First-principles data

Task: estimate the r2SCAN+rVV10 result for VTe2 (space group Pnnm).
Answer: density 6.45 g/cm³, signed distance to the hull of all other phases (positive above) 16 meV/atom and atomization energy per atom 3.82 eV atom⁻¹

Task: estimate the r2SCAN meta-GGA result for Cs₃Mn₃InAsF₉ (space group No. 113).
Answer: density 5.12 g/cm³, signed distance to the hull of all other phases (positive above) 42 meV/atom and atomization energy per atom 4.10 eV atom⁻¹